Computed values

Ta5VPdAu (Pm, no. 6), 2/2 SL; r²SCAN; volume 17.0 Å³/atom
MoGeO2 (R-3m); r²SCAN; density of states within about 0.4 eV of the Fermi level 0.326 states/eV per atom
VCrN (P31m), 1 + 1 superlattice; RPA@r2SCAN; energy of formation -0.67 eV/atom
SrH2S2, 2D form, 2L, θ = 180°, H atop H; r2SCAN+D3(BJ); electron affinity 1.26 eV